Computed values

Task: estimate the DFT-r2SCAN result for NbAs [I41md].
Answer: enthalpy of formation -0.8 eV/atom

Q: What does r2SCAN+rVV10 give for Sb3TeS6 [P21/m, no. 11]?
A: The enthalpy of formation is -0.1 eV/atom.

Q: What does r2SCAN+U give for CoNiLa2O6 [R-3, no. 148]?
A: The enthalpy of formation is -2.5 eV/atom.

Task: estimate the DFT-r2SCAN result for SnCaTeO6 [P312, no. 149].
Answer: enthalpy of formation -1.9 eV/atom